DFT results

Formula & Symmetry & Functional & Calculated VBM–CBM gap [eV] \\
\hline
Lu2ZnO4 & C2/m & GW (G₀W₀@r2SCAN) & 4.98 \\
RbCa2GaO4 & Cmcm & DFT-HSE06 & 4.51 \\